Computed values

Compound & Symmetry & System & Method & Remark & Result & measured \\
\hline
ZrSi7C8 & No. 156 & - & PBE & - & enthalpy of formation -0.17 eV/atom & - \\
Li2O & Pn-3m & - & PBEsol & - & softest optical mode frequency at q = 0 (negative if unstable) -75.65 1/cm & - \\
TiCr3O6 & No. 146 & - & LDA & - & total magnetic moment per atom 0.20 μB per atom & - \\
Ge5Si2C & No. 156 & +3% [11-20] uniaxial strain & PBEsol & - & calculated band-gap energy 0.00 eV & - \\
Ta2VC3 & No. 71 & -2.4% (100) biaxial strain & rVV10 & - & electronic DOS in a window of about ±0.2 eV centered on the Fermi energy 0.425 states/eV per atom & - \\
Ga3Al4P2As5 & Cm & -2% biaxial strain in the (010) plane & PBEsol & - & atomic volume 21.5 A^3/atom & - \\
ordered In0.75Ga0.25Se & - & nanosheet & HSE06@PBE & - & calculated band-gap energy 2.44 eV & - \\
Ga3P2As & I-4m2 & - & PBE0 & - & calculated band-gap energy 2.80 eV & - \\
La3Ga & No. 221 & - & PBE & without LO-TO splitting & highest phonon wavenumber at q = 0 (without LO–TO splitting) 101 1/cm & - \\
RbO & No. 194 & - & PBEsol & - & enthalpy of formation -0.99 eV/atom & Rb2O2 (Immm): formation enthalpy = -472 kJ/mol (298 K) \\
CuAuO2 & R-3m & at 2 GPa & PET-OMat-S (machine-learned potential) & - & atomic volume 12.0 A^3/atom & - \\
NbTiMoN3 & No. 38 & -1.6% (001) biaxial strain & PBEsol & - & electronic DOS in a window of about ±0.2 eV centered on the Fermi energy 0.162 states/eV per atom; strain-induced change in total energy 13.43 meV/atom; average in-plane stress (σxx + σyy)/2 (tensile > 0) -13.10 GPa & - \\